First-principles data

| Crystal | Space group | Case | Method | Remark | Defect–dislocation interaction energy at defect charge q = 0, with attraction counted as positive [eV] |
|---|---|---|---|---|---|
| hexagonal AlN | #186 | substitutional P on the N site at a pure-screw threading dislocation (b = c), Burgers vector [0001], line along [0001], lowest core structure found, one defect per 10.0 Å of line | dielectric-dependent r2SCAN hybrid on r2SCAN geometries | the same calculation in r2SCAN missed its lab check in Si; the core shifts or is rebuilt, so it depends on the defects' spacing | 4.52 |